crystal, space group, system, method, remark, result
monoclinic Al₃B₃N₅Sb, Cm, -, PBEsol, -, DOS within ~0.4 eV of E_F 0.122 states/eV per atom
tetragonal Pb₂TaBa₃O₉, P4/mmm, constrained to the Ba₃TaTi₂O₉ lattice, LDA, -, DOS within ~0.4 eV of E_F 0.064 states/eV per atom
orthorhombic TiC, Immm, constrained to the TiB lattice, WC+SOC, -, DOS within ~0.4 eV of E_F 0.168 states/eV per atom
trigonal Pb₃C₂Ge, P3m1, under 2 GPa pressure, LDA, -, DOS within ~0.4 eV of E_F 0.195 states/eV per atom
PtPdTeSe3, Pc, "+3% biaxial strain in the (001) plane, other dimensions held", rev-vdW-DF2, -, DOS within ~0.4 eV of E_F 0.255 states/eV per atom; elastic strain energy 14.08 meV per atom; average of the two in-plane principal stresses (tension taken as positive) 3.103 GPa
orthorhombic MoTi₃Si₈, C222, -, optB86b-vdW, -, DOS within ~0.4 eV of E_F 0.350 states/eV per atom
trigonal Ti₂Hf₃Te₁₀, P3̄m1, -, PBE, -, DOS within ~0.4 eV of E_F 0.356 states/eV per atom
trigonal Co₈Mo₂NbTa, P3m1, +2% axial strain along [11̄00] at fixed cross-section, r2SCAN, -, DOS within ~0.4 eV of E_F 1.119 states/eV per atom; spin polarization near the Fermi level -28.80 %; maximum local spin moment 1.907 μ_B
monoclinic Al₂RhRu, Pm, -, PBEsol, -, DOS within ~0.4 eV of E_F 0.348 states/eV per atom
tetragonal NbZr₂HfO₈, P4̄m2, -, LDA (VWN), doubtful, DOS within ~0.4 eV of E_F 0.254 states/eV per atom
β-PdBi, -, +0.5% uniaxial deformation along [100], WC, -, DOS within ~0.4 eV of E_F 0.473 states/eV per atom
tetragonal TiWO₄, P4̄2₁m, "+4.5% biaxial strain in (001), no Poisson relaxation", PBEsol, "doubtful: the average over energy may be far from the value at the Fermi level itself, and can even change the other way", DOS within ~0.4 eV of E_F 0.491 states/eV per atom